TaNbO5 [P2/m, #10], As_O (site 5 of 6), 5% As-doped
functional: PBE
remark: doubtful
net spin moment of the cell: 1 μB